Relaxed structures from a DFT study of these cases:
- Si2H6 adsorbed on Ge(100)-(2×1), with one H on each dimer atom
- the reaction Ge-H* + Si2H6 → Ge-SiH2(SiH3)* + H2 on Ge(100)-(2×1), with one H on each dimer atom
- the reaction Si2H6 → SiH2(SiH3)* + H* on Ge(100)-(2×1), with one H on each dimer atom
- the reaction Ge-H* + Si2H6 → Ge-SiH3* + SiH4 on Ge(100)-(2×1), with one H on each dimer atom
- the reaction Si2H6 → SiH3* + SiH3* on Ge(100)-(2×1), with one H on each dimer atom

They can include metastable forms and reference structures, such as a clean host or a free molecule. Learned potentials proposed many of the starting structures, and made any amorphous part.

A slab (Ge56H30Si2), relaxed in r2SCAN+rVV10 with the first 32 atoms held:
88
Lattice="11.3135 0 0 0 11.3135 0 0 0 30" pbc="T T F"
H 3.677 0.848 6.007
H 9.331 0.846 6
H 4.808 1.98 6.007
H 10.467 1.982 6
H 0.846 3.674 6
H 6.505 3.677 6.007
H 1.982 4.811 6
H 7.637 4.808 6.007
H 3.674 6.503 6
H 9.334 6.505 6.007
H 4.811 7.639 6
H 10.465 7.637 6.007
H 0.848 9.334 6.007
H 6.503 9.331 6
H 1.98 10.465 6.007
H 7.639 10.467 6
Ge 2.828 0 6.937
Ge 8.485 0 6.937
Ge 0 2.828 6.937
Ge 5.657 2.828 6.937
Ge 2.828 5.657 6.937
Ge 8.485 5.657 6.937
Ge 0 8.485 6.937
Ge 5.657 8.485 6.937
Ge 1.414 1.414 8.352
Ge 7.071 1.414 8.352
Ge 4.243 4.243 8.352
Ge 9.899 4.243 8.352
Ge 1.414 7.071 8.352
Ge 7.071 7.071 8.352
Ge 4.243 9.899 8.352
Ge 9.899 9.899 8.352
Ge 11.291 0.022 9.758
Ge 8.507 2.807 9.758
Ge 2.807 2.852 9.756
Ge 0.023 5.635 9.757
Ge 5.635 5.679 9.76
Ge 2.851 8.463 9.759
Ge 8.462 8.507 9.757
Ge 5.678 11.29 9.757
Ge 4.242 1.414 11.08
Ge 7.071 4.242 11.085
Ge 9.899 7.071 11.08
Ge 1.414 9.9 11.085
Ge 9.899 1.414 11.253
Ge 1.419 4.247 11.252
Ge 4.242 7.071 11.257
Ge 7.066 9.895 11.253
Ge 2.83 0.002 12.444
Ge 5.655 2.826 12.443
Ge 8.487 5.658 12.443
Ge 11.312 8.483 12.443
Ge 0.005 2.833 12.705
Ge 2.831 5.659 12.721
Ge 5.654 8.483 12.721
Ge 8.48 11.309 12.705
Ge 1.499 1.341 13.994
Ge 6.986 1.488 13.995
Ge 4.326 4.156 14.007
Ge 9.826 4.328 13.994
Ge 7.157 6.987 14.007
Ge 1.328 7.155 14.007
Ge 9.973 9.815 13.994
Ge 4.158 9.986 14.008
Ge 7.974 3.34 15.244
Ge 6.214 5.1 15.244
Ge 2.271 9.042 15.245
Ge 0.511 10.802 15.246
Ge 5.126 0.532 15.267
Ge 3.359 2.296 15.267
Ge 10.782 6.188 15.267
Ge 9.017 7.954 15.266
H 3.037 5.87 16.486
H 5.446 8.275 16.496
H 5.509 0.154 16.708
H 2.976 2.673 16.708
H 8.345 2.97 16.69
H 5.868 5.446 16.705
H 11.16 5.804 16.707
H 8.64 8.337 16.707
H 2.617 8.696 16.706
H 0.14 11.173 16.691
Si 3.41 6.236 17.88
Si 5.071 7.899 17.887
H 3.892 5.008 18.566
H 2.186 6.713 18.575
H 6.295 7.417 18.579
H 4.588 9.121 18.581

A slab (Ge56H30Si2), relaxed in r2SCAN+rVV10 with the first 32 atoms held:
88
Lattice="11.3135 0 0 0 11.3135 0 0 0 30" pbc="T T F"
H 3.677 0.848 6.007
H 9.331 0.846 6
H 4.808 1.98 6.007
H 10.467 1.982 6
H 0.846 3.674 6
H 6.505 3.677 6.007
H 1.982 4.811 6
H 7.637 4.808 6.007
H 3.674 6.503 6
H 9.334 6.505 6.007
H 4.811 7.639 6
H 10.465 7.637 6.007
H 0.848 9.334 6.007
H 6.503 9.331 6
H 1.98 10.465 6.007
H 7.639 10.467 6
Ge 2.828 0 6.937
Ge 8.485 0 6.937
Ge 0 2.828 6.937
Ge 5.657 2.828 6.937
Ge 2.828 5.657 6.937
Ge 8.485 5.657 6.937
Ge 0 8.485 6.937
Ge 5.657 8.485 6.937
Ge 1.414 1.414 8.352
Ge 7.071 1.414 8.352
Ge 4.243 4.243 8.352
Ge 9.899 4.243 8.352
Ge 1.414 7.071 8.352
Ge 7.071 7.071 8.352
Ge 4.243 9.899 8.352
Ge 9.899 9.899 8.352
Ge 11.291 0.021 9.757
Ge 8.507 2.806 9.758
Ge 2.806 2.852 9.757
Ge 0.023 5.635 9.759
Ge 5.633 5.679 9.757
Ge 2.85 8.463 9.758
Ge 8.464 8.507 9.758
Ge 5.679 11.292 9.758
Ge 4.243 1.418 11.081
Ge 7.068 4.242 11.08
Ge 9.901 7.072 11.084
Ge 1.413 9.898 11.084
Ge 9.901 1.413 11.253
Ge 1.416 4.243 11.255
Ge 4.239 7.068 11.255
Ge 7.073 9.899 11.253
Ge 2.827 0.005 12.439
Ge 5.656 2.83 12.446
Ge 8.48 5.658 12.438
Ge 0.003 8.483 12.45
Ge 8.489 0 12.714
Ge 0.002 2.827 12.712
Ge 2.828 5.654 12.722
Ge 5.658 8.483 12.707
Ge 1.498 1.331 14.006
Ge 6.991 1.497 14
Ge 4.327 4.158 14.011
Ge 9.812 4.323 13.99
Ge 7.151 6.988 13.999
Ge 1.332 7.151 14.014
Ge 9.985 9.818 14.005
Ge 4.163 9.984 13.985
Ge 5.13 0.523 15.254
Ge 3.368 2.288 15.262
Ge 7.956 3.36 15.258
Ge 6.191 5.126 15.264
Ge 10.765 6.186 15.251
Ge 9.01 7.957 15.259
Ge 2.307 9.023 15.251
Ge 0.536 10.781 15.267
H 2.734 5.736 16.579
H 5.505 0.139 16.696
H 3 2.65 16.711
H 8.343 2.984 16.698
H 5.822 5.506 16.708
H 11.107 5.785 16.695
H 8.635 8.327 16.704
H 2.728 8.662 16.686
H 0.164 11.154 16.712
Si 2.411 5.516 18.015
H 1.474 4.368 18.117
H 0.412 8.022 18.145
H 3.667 5.157 18.724
Si 1.461 7.416 19.005
H 2.498 8.441 19.283
H 0.837 7.019 20.295

A slab (Ge56H30Si2), relaxed in r2SCAN+rVV10 with the first 32 atoms held:
88
Lattice="11.3135 0 0 0 11.3135 0 0 0 30" pbc="T T F"
H 3.677 0.848 6.007
H 9.331 0.846 6
H 4.808 1.98 6.007
H 10.467 1.982 6
H 0.846 3.674 6
H 6.505 3.677 6.007
H 1.982 4.811 6
H 7.637 4.808 6.007
H 3.674 6.503 6
H 9.334 6.505 6.007
H 4.811 7.639 6
H 10.465 7.637 6.007
H 0.848 9.334 6.007
H 6.503 9.331 6
H 1.98 10.465 6.007
H 7.639 10.467 6
Ge 2.828 0 6.937
Ge 8.485 0 6.937
Ge 0 2.828 6.937
Ge 5.657 2.828 6.937
Ge 2.828 5.657 6.937
Ge 8.485 5.657 6.937
Ge 0 8.485 6.937
Ge 5.657 8.485 6.937
Ge 1.414 1.414 8.352
Ge 7.071 1.414 8.352
Ge 4.243 4.243 8.352
Ge 9.899 4.243 8.352
Ge 1.414 7.071 8.352
Ge 7.071 7.071 8.352
Ge 4.243 9.899 8.352
Ge 9.899 9.899 8.352
Ge 11.291 0.023 9.758
Ge 8.507 2.809 9.758
Ge 2.805 2.85 9.758
Ge 0.02 5.635 9.758
Ge 5.635 5.68 9.759
Ge 2.853 8.463 9.757
Ge 8.462 8.507 9.759
Ge 5.679 11.289 9.757
Ge 4.242 1.41 11.08
Ge 7.072 4.244 11.086
Ge 9.897 7.069 11.086
Ge 1.418 9.9 11.079
Ge 9.898 1.417 11.253
Ge 1.41 4.243 11.252
Ge 4.245 7.073 11.255
Ge 7.069 9.898 11.256
Ge 5.659 2.821 12.437
Ge 0.007 8.484 12.436
Ge 2.829 11.312 12.446
Ge 8.481 5.66 12.455
Ge 8.484 0.003 12.709
Ge 11.31 2.83 12.716
Ge 2.826 5.658 12.707
Ge 5.656 8.487 12.723
Ge 1.495 1.332 14.001
Ge 6.987 1.495 14.005
Ge 4.32 4.154 13.981
Ge 9.814 4.327 14.011
Ge 7.151 6.993 14.021
Ge 1.334 7.155 14.001
Ge 9.99 9.822 13.983
Ge 4.158 9.983 14.01
Ge 6.173 5.113 15.249
Ge 9.035 7.966 15.249
Ge 5.12 0.536 15.264
Ge 3.358 2.302 15.255
Ge 7.947 3.359 15.267
Ge 10.787 6.191 15.264
Ge 2.294 9.017 15.265
Ge 0.529 10.782 15.258
H 5.765 8.301 16.614
H 5.491 0.167 16.71
H 2.983 2.69 16.696
H 8.318 2.982 16.711
H 5.738 5.462 16.683
H 11.165 5.822 16.708
H 8.7 8.393 16.688
H 2.666 8.639 16.708
H 0.14 11.157 16.698
H 8.217 5.991 17.783
Si 6.11 8.41 18.057
H 6.9 9.651 18.256
Si 7.32 6.553 18.828
H 4.844 8.534 18.828
H 6.403 5.476 19.282
H 8.16 6.972 19.981

A slab (Ge56H30Si2), relaxed in r2SCAN+rVV10 with the first 32 atoms held:
88
Lattice="11.3135 0 0 0 11.3135 0 0 0 30" pbc="T T F"
H 3.677 0.848 6.007
H 9.331 0.846 6
H 4.808 1.98 6.007
H 10.467 1.982 6
H 0.846 3.674 6
H 6.505 3.677 6.007
H 1.982 4.811 6
H 7.637 4.808 6.007
H 3.674 6.503 6
H 9.334 6.505 6.007
H 4.811 7.639 6
H 10.465 7.637 6.007
H 0.848 9.334 6.007
H 6.503 9.331 6
H 1.98 10.465 6.007
H 7.639 10.467 6
Ge 2.828 0 6.937
Ge 8.485 0 6.937
Ge 0 2.828 6.937
Ge 5.657 2.828 6.937
Ge 2.828 5.657 6.937
Ge 8.485 5.657 6.937
Ge 0 8.485 6.937
Ge 5.657 8.485 6.937
Ge 1.414 1.414 8.352
Ge 7.071 1.414 8.352
Ge 4.243 4.243 8.352
Ge 9.899 4.243 8.352
Ge 1.414 7.071 8.352
Ge 7.071 7.071 8.352
Ge 4.243 9.899 8.352
Ge 9.899 9.899 8.352
Ge 11.291 0.022 9.758
Ge 8.507 2.806 9.758
Ge 2.807 2.852 9.757
Ge 0.023 5.635 9.757
Ge 5.635 5.679 9.76
Ge 2.85 8.463 9.759
Ge 8.461 8.507 9.757
Ge 5.678 11.29 9.757
Ge 4.241 1.413 11.081
Ge 7.07 4.242 11.085
Ge 9.899 7.07 11.08
Ge 1.414 9.899 11.085
Ge 9.899 1.414 11.254
Ge 1.418 4.246 11.253
Ge 4.242 7.071 11.257
Ge 7.066 9.895 11.253
Ge 2.829 0.001 12.445
Ge 5.654 2.826 12.444
Ge 8.487 5.657 12.443
Ge 11.311 8.483 12.443
Ge 0.004 2.832 12.707
Ge 2.83 5.659 12.721
Ge 5.653 8.483 12.721
Ge 8.48 11.309 12.706
Ge 1.498 1.339 13.996
Ge 6.985 1.488 13.995
Ge 4.325 4.156 14.007
Ge 9.825 4.327 13.996
Ge 7.157 6.987 14.006
Ge 1.326 7.154 14.007
Ge 9.972 9.815 13.994
Ge 4.158 9.985 14.009
Ge 7.971 3.34 15.246
Ge 6.212 5.101 15.244
Ge 2.271 9.039 15.246
Ge 0.511 10.8 15.247
Ge 5.125 0.532 15.268
Ge 3.359 2.296 15.268
Ge 10.78 6.188 15.267
Ge 9.016 7.954 15.266
H 3.029 5.85 16.502
H 5.426 8.277 16.496
H 5.507 0.156 16.709
H 2.977 2.674 16.708
H 8.341 2.97 16.693
H 5.866 5.448 16.705
H 11.16 5.806 16.707
H 8.633 8.339 16.705
H 2.613 8.69 16.708
H 0.141 11.168 16.694
Si 3.41 6.222 17.893
Si 5.06 7.896 17.888
H 3.904 4.999 18.579
H 2.188 6.696 18.595
H 6.29 7.422 18.574
H 4.572 9.113 18.587

A slab (Ge56H30Si2), relaxed in r2SCAN+rVV10 with the first 32 atoms held:
88
Lattice="11.3135 0 0 0 11.3135 0 0 0 30" pbc="T T F"
H 3.677 0.848 6.007
H 9.331 0.846 6
H 4.808 1.98 6.007
H 10.467 1.982 6
H 0.846 3.674 6
H 6.505 3.677 6.007
H 1.982 4.811 6
H 7.637 4.808 6.007
H 3.674 6.503 6
H 9.334 6.505 6.007
H 4.811 7.639 6
H 10.465 7.637 6.007
H 0.848 9.334 6.007
H 6.503 9.331 6
H 1.98 10.465 6.007
H 7.639 10.467 6
Ge 2.828 0 6.937
Ge 8.485 0 6.937
Ge 0 2.828 6.937
Ge 5.657 2.828 6.937
Ge 2.828 5.657 6.937
Ge 8.485 5.657 6.937
Ge 0 8.485 6.937
Ge 5.657 8.485 6.937
Ge 1.414 1.414 8.352
Ge 7.071 1.414 8.352
Ge 4.243 4.243 8.352
Ge 9.899 4.243 8.352
Ge 1.414 7.071 8.352
Ge 7.071 7.071 8.352
Ge 4.243 9.899 8.352
Ge 9.899 9.899 8.352
Ge 11.292 0.022 9.758
Ge 8.507 2.808 9.757
Ge 2.806 2.851 9.758
Ge 0.02 5.635 9.758
Ge 5.635 5.68 9.759
Ge 2.852 8.463 9.757
Ge 8.463 8.506 9.759
Ge 5.679 11.289 9.757
Ge 4.241 1.41 11.08
Ge 7.072 4.244 11.084
Ge 9.898 7.069 11.085
Ge 1.418 9.899 11.081
Ge 9.899 1.417 11.252
Ge 1.412 4.244 11.253
Ge 4.243 7.072 11.256
Ge 7.068 9.896 11.255
Ge 5.658 2.822 12.437
Ge 0.007 8.482 12.44
Ge 2.829 11.312 12.446
Ge 8.482 5.659 12.452
Ge 8.483 0.001 12.706
Ge -0.001 2.831 12.714
Ge 2.826 5.658 12.712
Ge 5.654 8.485 12.722
Ge 1.496 1.333 14
Ge 6.988 1.494 13.998
Ge 4.322 4.153 13.988
Ge 9.816 4.328 14.007
Ge 7.149 6.989 14.016
Ge 1.332 7.155 14.009
Ge 9.985 9.82 13.984
Ge 4.158 9.983 14.01
Ge 6.183 5.106 15.249
Ge 9.024 7.965 15.249
Ge 5.125 0.534 15.263
Ge 3.36 2.297 15.258
Ge 7.955 3.352 15.26
Ge 10.779 6.193 15.267
Ge 2.289 9.025 15.265
Ge 0.523 10.787 15.255
H 5.762 8.415 16.593
H 5.504 0.168 16.707
H 2.987 2.679 16.701
H 8.325 2.975 16.705
H 5.772 5.442 16.692
H 11.148 5.823 16.714
H 8.669 8.386 16.685
H 2.653 8.66 16.714
H 0.137 11.162 16.696
H 8.05 6.029 18.035
Si 5.557 8.051 18.022
H 4.393 7.134 18.112
H 5.234 9.291 18.777
Si 7.453 7.035 18.953
H 8.488 8.047 19.28
H 7.057 6.346 20.209

A slab (Ge56H30Si2), relaxed in r2SCAN+rVV10 with the first 32 atoms held:
88
Lattice="11.3135 0 0 0 11.3135 0 0 0 30" pbc="T T F"
H 3.677 0.848 6.007
H 9.331 0.846 6
H 4.808 1.98 6.007
H 10.467 1.982 6
H 0.846 3.674 6
H 6.505 3.677 6.007
H 1.982 4.811 6
H 7.637 4.808 6.007
H 3.674 6.503 6
H 9.334 6.505 6.007
H 4.811 7.639 6
H 10.465 7.637 6.007
H 0.848 9.334 6.007
H 6.503 9.331 6
H 1.98 10.465 6.007
H 7.639 10.467 6
Ge 2.828 0 6.937
Ge 8.485 0 6.937
Ge 0 2.828 6.937
Ge 5.657 2.828 6.937
Ge 2.828 5.657 6.937
Ge 8.485 5.657 6.937
Ge 0 8.485 6.937
Ge 5.657 8.485 6.937
Ge 1.414 1.414 8.352
Ge 7.071 1.414 8.352
Ge 4.243 4.243 8.352
Ge 9.899 4.243 8.352
Ge 1.414 7.071 8.352
Ge 7.071 7.071 8.352
Ge 4.243 9.899 8.352
Ge 9.899 9.899 8.352
Ge 11.288 0.022 9.756
Ge 8.506 2.806 9.759
Ge 2.809 2.851 9.757
Ge 0.023 5.635 9.758
Ge 5.635 5.677 9.758
Ge 2.85 8.462 9.758
Ge 8.463 8.51 9.757
Ge 5.679 11.292 9.759
Ge 4.245 1.416 11.085
Ge 7.069 4.241 11.086
Ge 9.9 7.075 11.08
Ge 1.409 9.898 11.079
Ge 9.897 1.412 11.255
Ge 1.418 4.242 11.252
Ge 4.243 7.068 11.253
Ge 7.072 9.9 11.255
Ge 2.821 0.002 12.435
Ge 8.482 5.664 12.437
Ge 11.311 8.487 12.447
Ge 5.66 2.824 12.454
Ge 0.002 2.827 12.706
Ge 2.831 5.655 12.716
Ge 5.658 8.482 12.709
Ge 8.485 11.312 12.722
Ge 1.495 1.331 14
Ge 6.99 1.491 14.02
Ge 4.329 4.158 14.01
Ge 9.821 4.331 13.98
Ge 7.154 6.989 14.005
Ge 1.332 7.153 14.001
Ge 9.982 9.816 14.011
Ge 4.151 9.977 13.982
Ge 5.106 0.52 15.247
Ge 7.969 3.37 15.248
Ge 3.355 2.295 15.263
Ge 6.193 5.126 15.268
Ge 10.784 6.183 15.255
Ge 9.02 7.949 15.265
Ge 2.299 9.017 15.256
Ge 0.535 10.782 15.263
H 8.384 0.177 16.598
H 5.442 0.093 16.687
H 2.977 2.663 16.708
H 8.406 3.016 16.68
H 5.821 5.502 16.712
H 11.158 5.793 16.695
H 8.651 8.315 16.712
H 2.686 8.643 16.697
H 0.168 11.16 16.708
H 5.943 2.49 17.8
Si 8.03 0.056 18.038
H 7.216 10.139 18.214
Si 6.851 1.923 18.831
H 9.29 11.208 18.811
H 7.786 2.99 19.268
H 6.029 1.511 20

A slab (Ge56H30Si2), relaxed in r2SCAN+rVV10 with the first 32 atoms held:
88
Lattice="11.3135 0 0 0 11.3135 0 0 0 30" pbc="T T F"
H 3.677 0.848 6.007
H 9.331 0.846 6
H 4.808 1.98 6.007
H 10.467 1.982 6
H 0.846 3.674 6
H 6.505 3.677 6.007
H 1.982 4.811 6
H 7.637 4.808 6.007
H 3.674 6.503 6
H 9.334 6.505 6.007
H 4.811 7.639 6
H 10.465 7.637 6.007
H 0.848 9.334 6.007
H 6.503 9.331 6
H 1.98 10.465 6.007
H 7.639 10.467 6
Ge 2.828 0 6.937
Ge 8.485 0 6.937
Ge 0 2.828 6.937
Ge 5.657 2.828 6.937
Ge 2.828 5.657 6.937
Ge 8.485 5.657 6.937
Ge 0 8.485 6.937
Ge 5.657 8.485 6.937
Ge 1.414 1.414 8.352
Ge 7.071 1.414 8.352
Ge 4.243 4.243 8.352
Ge 9.899 4.243 8.352
Ge 1.414 7.071 8.352
Ge 7.071 7.071 8.352
Ge 4.243 9.899 8.352
Ge 9.899 9.899 8.352
Ge 5.669 0.002 9.756
Ge 11.292 0.021 9.756
Ge 2.823 2.845 9.757
Ge 8.513 2.801 9.759
Ge 0.002 5.643 9.759
Ge 5.629 5.685 9.76
Ge 2.852 8.461 9.759
Ge 8.469 8.488 9.756
Ge 4.267 1.446 11.131
Ge 7.071 4.242 11.074
Ge 9.869 7.044 11.131
Ge 1.415 9.898 11.081
Ge 1.415 4.245 11.207
Ge 7.069 9.902 11.197
Ge 9.906 1.41 11.257
Ge 4.239 7.073 11.263
Ge 2.834 0.002 12.444
Ge -0.001 8.477 12.443
Ge 5.706 2.871 12.512
Ge 8.439 5.61 12.511
Ge 0.035 2.84 12.68
Ge 2.802 5.635 12.688
Ge 5.675 8.522 12.672
Ge 8.477 11.274 12.669
Ge 1.503 1.337 13.994
Ge 7.021 1.438 13.991
Ge 4.295 4.183 14.023
Ge 9.86 4.293 14.003
Ge 7.122 7.035 14.002
Ge 1.331 7.145 13.997
Ge 9.978 9.812 13.99
Ge 4.164 9.979 13.993
Ge 2.292 9.019 15.247
Ge 0.526 10.787 15.245
Ge 5.134 0.52 15.26
Ge 3.367 2.289 15.27
Ge 10.78 6.184 15.264
Ge 9.013 7.954 15.261
Ge 8.505 2.791 15.355
Ge 5.48 5.848 15.366
H 4.376 6.93 15.495
H 9.443 1.861 16.141
H 7.686 3.575 16.386
H 5.512 0.143 16.703
H 2.985 2.652 16.716
H 11.158 5.814 16.709
H 8.645 8.339 16.705
H 2.66 8.656 16.695
H 0.146 11.163 16.688
Si 6.138 5.485 17.629
H 7.613 5.624 17.761
H 5.741 4.137 18.115
H 5.371 8.483 18.16
H 3.578 6.968 18.716
Si 5.045 7.183 18.803
H 5.439 7.242 20.234

A slab (Ge56H28Si2), relaxed in r2SCAN+rVV10 with the first 32 atoms held:
86
Lattice="11.3135 0 0 0 11.3135 0 0 0 30" pbc="T T F"
H 3.677 0.848 6.007
H 9.331 0.846 6
H 4.808 1.98 6.007
H 10.467 1.982 6
H 0.846 3.674 6
H 6.505 3.677 6.007
H 1.982 4.811 6
H 7.637 4.808 6.007
H 3.674 6.503 6
H 9.334 6.505 6.007
H 4.811 7.639 6
H 10.465 7.637 6.007
H 0.848 9.334 6.007
H 6.503 9.331 6
H 1.98 10.465 6.007
H 7.639 10.467 6
Ge 2.828 0 6.937
Ge 8.485 0 6.937
Ge 0 2.828 6.937
Ge 5.657 2.828 6.937
Ge 2.828 5.657 6.937
Ge 8.485 5.657 6.937
Ge 0 8.485 6.937
Ge 5.657 8.485 6.937
Ge 1.414 1.414 8.352
Ge 7.071 1.414 8.352
Ge 4.243 4.243 8.352
Ge 9.899 4.243 8.352
Ge 1.414 7.071 8.352
Ge 7.071 7.071 8.352
Ge 4.243 9.899 8.352
Ge 9.899 9.899 8.352
Ge 11.291 0.022 9.757
Ge 8.507 2.805 9.759
Ge 2.806 2.851 9.757
Ge 0.022 5.634 9.758
Ge 5.635 5.678 9.758
Ge 2.851 8.463 9.759
Ge 8.461 8.508 9.757
Ge 5.679 11.292 9.759
Ge 4.243 1.415 11.083
Ge 7.07 4.241 11.084
Ge 9.896 7.07 11.08
Ge 1.413 9.9 11.083
Ge 9.9 1.413 11.255
Ge 1.415 4.242 11.255
Ge 4.244 7.07 11.254
Ge 7.073 9.9 11.255
Ge 2.828 0 12.443
Ge 5.656 2.829 12.447
Ge 8.485 5.655 12.443
Ge 11.306 8.488 12.439
Ge 8.487 -0.001 12.717
Ge 0.002 2.826 12.714
Ge 2.829 5.657 12.715
Ge 5.661 8.482 12.713
Ge 1.5 1.33 14.004
Ge 6.989 1.497 14.003
Ge 4.326 4.162 14.007
Ge 9.82 4.326 14
Ge 7.157 6.987 14.002
Ge 1.331 7.166 13.989
Ge 9.984 9.814 14.008
Ge 4.162 9.98 13.996
Ge 5.127 0.528 15.261
Ge 3.363 2.295 15.263
Ge 7.957 3.361 15.26
Ge 6.192 5.126 15.264
Ge 10.791 6.187 15.257
Ge 9.019 7.949 15.266
Ge 2.316 9.005 15.28
Ge 0.544 10.774 15.26
H 5.505 0.151 16.704
H 2.983 2.671 16.706
H 8.337 2.982 16.702
H 5.82 5.503 16.709
H 11.175 5.796 16.696
H 8.63 8.325 16.706
H 0.165 11.155 16.704
H 3.21 6.804 17.372
Si 2.831 8.241 17.475
H 11.031 8.276 18.041
H 3.99 8.986 18.038
Si 0.949 8.516 18.837
H 0.908 9.908 19.352
H 0.963 7.577 19.988

A slab (Ge56H28Si2), relaxed in r2SCAN+rVV10 with the first 32 atoms held:
86
Lattice="11.3135 0 0 0 11.3135 0 0 0 30" pbc="T T F"
H 3.677 0.848 6.007
H 9.331 0.846 6
H 4.808 1.98 6.007
H 10.467 1.982 6
H 0.846 3.674 6
H 6.505 3.677 6.007
H 1.982 4.811 6
H 7.637 4.808 6.007
H 3.674 6.503 6
H 9.334 6.505 6.007
H 4.811 7.639 6
H 10.465 7.637 6.007
H 0.848 9.334 6.007
H 6.503 9.331 6
H 1.98 10.465 6.007
H 7.639 10.467 6
Ge 2.828 0 6.937
Ge 8.485 0 6.937
Ge 0 2.828 6.937
Ge 5.657 2.828 6.937
Ge 2.828 5.657 6.937
Ge 8.485 5.657 6.937
Ge 0 8.485 6.937
Ge 5.657 8.485 6.937
Ge 1.414 1.414 8.352
Ge 7.071 1.414 8.352
Ge 4.243 4.243 8.352
Ge 9.899 4.243 8.352
Ge 1.414 7.071 8.352
Ge 7.071 7.071 8.352
Ge 4.243 9.899 8.352
Ge 9.899 9.899 8.352
Ge 11.291 0.022 9.757
Ge 8.508 2.806 9.759
Ge 2.806 2.852 9.756
Ge 0.022 5.634 9.758
Ge 5.635 5.679 9.758
Ge 2.851 8.463 9.759
Ge 8.462 8.507 9.758
Ge 5.679 11.291 9.758
Ge 4.244 1.418 11.079
Ge 7.071 4.243 11.083
Ge 9.898 7.07 11.083
Ge 1.415 9.901 11.082
Ge 9.9 1.413 11.254
Ge 1.414 4.241 11.254
Ge 4.244 7.07 11.254
Ge 7.07 9.899 11.255
Ge 2.827 0.007 12.439
Ge 5.658 2.828 12.443
Ge 8.484 5.658 12.446
Ge 0 8.485 12.441
Ge 8.486 -0.001 12.713
Ge 0.001 2.827 12.715
Ge 2.831 5.653 12.713
Ge 5.656 8.485 12.716
Ge 1.5 1.331 14.004
Ge 6.988 1.495 14
Ge 4.327 4.157 14.003
Ge 9.817 4.326 14.001
Ge 7.153 6.988 14.006
Ge 1.334 7.154 13.996
Ge 9.982 9.813 14.001
Ge 4.149 9.983 13.992
Ge 5.127 0.525 15.257
Ge 3.363 2.294 15.265
Ge 7.954 3.357 15.259
Ge 6.189 5.122 15.263
Ge 10.786 6.187 15.259
Ge 9.019 7.951 15.262
Ge 2.308 9.001 15.281
Ge 0.537 10.773 15.255
H 5.517 0.142 16.696
H 2.985 2.68 16.705
H 8.335 2.977 16.701
H 5.812 5.495 16.708
H 11.163 5.807 16.702
H 8.645 8.331 16.706
H 0.153 11.156 16.696
H 4.46 8.086 17.426
Si 3.021 8.465 17.489
H 2.259 7.297 18.011
H 3.118 0.243 18.16
Si 2.704 10.321 18.874
H 1.264 10.438 19.219
H 3.489 10.209 20.131

A slab (Ge56H26Si), relaxed in r2SCAN+rVV10 with the first 32 atoms held:
83
Lattice="11.3135 0 0 0 11.3135 0 0 0 30" pbc="T T F"
H 3.677 0.848 6.007
H 9.331 0.846 6
H 4.808 1.98 6.007
H 10.467 1.982 6
H 0.846 3.674 6
H 6.505 3.677 6.007
H 1.982 4.811 6
H 7.637 4.808 6.007
H 3.674 6.503 6
H 9.334 6.505 6.007
H 4.811 7.639 6
H 10.465 7.637 6.007
H 0.848 9.334 6.007
H 6.503 9.331 6
H 1.98 10.465 6.007
H 7.639 10.467 6
Ge 2.828 0 6.937
Ge 8.485 0 6.937
Ge 0 2.828 6.937
Ge 5.657 2.828 6.937
Ge 2.828 5.657 6.937
Ge 8.485 5.657 6.937
Ge 0 8.485 6.937
Ge 5.657 8.485 6.937
Ge 1.414 1.414 8.352
Ge 7.071 1.414 8.352
Ge 4.243 4.243 8.352
Ge 9.899 4.243 8.352
Ge 1.414 7.071 8.352
Ge 7.071 7.071 8.352
Ge 4.243 9.899 8.352
Ge 9.899 9.899 8.352
Ge 11.291 0.022 9.758
Ge 8.508 2.805 9.757
Ge 2.806 2.851 9.758
Ge 0.022 5.635 9.758
Ge 5.635 5.679 9.758
Ge 2.851 8.463 9.758
Ge 8.462 8.508 9.759
Ge 5.678 11.292 9.758
Ge 4.242 1.414 11.084
Ge 7.07 4.241 11.081
Ge 9.9 7.071 11.083
Ge 1.415 9.9 11.083
Ge 9.899 1.413 11.254
Ge 1.414 4.243 11.254
Ge 4.243 7.072 11.254
Ge 7.07 9.9 11.254
Ge 2.829 -0.001 12.446
Ge 5.656 2.829 12.445
Ge 8.487 5.653 12.441
Ge 0 8.486 12.444
Ge 8.483 0.001 12.715
Ge 0 2.828 12.712
Ge 2.829 5.658 12.713
Ge 5.657 8.486 12.716
Ge 1.496 1.331 14.001
Ge 6.986 1.499 14.004
Ge 4.325 4.162 14.002
Ge 9.815 4.323 14.001
Ge 7.16 6.987 13.996
Ge 1.333 7.156 14.001
Ge 9.979 9.812 14.002
Ge 4.159 9.982 14.007
Ge 5.123 0.535 15.263
Ge 3.357 2.299 15.26
Ge 7.953 3.361 15.263
Ge 6.189 5.128 15.259
Ge 10.778 6.192 15.251
Ge 9.009 7.959 15.282
Ge 2.293 9.019 15.264
Ge 0.527 10.783 15.261
H 5.502 0.165 16.706
H 2.98 2.676 16.704
H 8.331 2.988 16.707
H 5.81 5.508 16.702
H 11.154 5.812 16.696
H 2.666 8.641 16.708
H 0.152 11.164 16.703
Si 8.486 8.472 17.539
H 7.358 9.435 17.623
H 8.112 7.221 18.246
H 9.677 9.06 18.205
